Calculated properties

orthorhombic Ba2InSb2F (P212121, No. 19) | HSE | theoretical E_gap: 1.55 eV
Bi2Sn2O7 (P41212) | HSE | theoretical E_gap: 3.75 eV [experiment: Bi2Sn2O7 (phase not stated): optical gap = 2.79 eV (powder, direct-transition Tauc plot, UV-vis diffuse reflectance)]